Computed values

| crystal | system | theory | remark | infrared intensity per cell for polarization perpendicular to the surface [km/mol] |
|---|---|---|---|---|
| OH-terminated α-cristobalite SiO₂(101) with 4.9 single Si-OH groups per nm² | band of the Si-O stretch of OH bonded to Si (mixed with the bend of OH bonded to Si; motion of the slab's own bonds; 6 modes per cell) at the reacting site before the step La-O-H* + HfCl4 → La-O-HfCl3* + HCl (earlier: LaCp3 binds at O-H and loses Cp as CpH, then H2O replaces the grafted group's Cp with OH, releasing CpH (twice)), 1.6 nm² cell | rev-vdW-DF2 | not checked against measurements; other bonds also changed, which the equation doesn't show | 420 |